{"compound": "GaIn4As2Sb3", "space_group": "Cm", "system": "neutral In vacancy (site 4 of 4), 30-atom simulation cell, with respect to the elemental phases", "method": "r²SCAN+rVV10", "remark": "doubtful: it includes the strain energy of another functional's geometry", "defect formation enthalpy ΔHf [eV]": 2.4}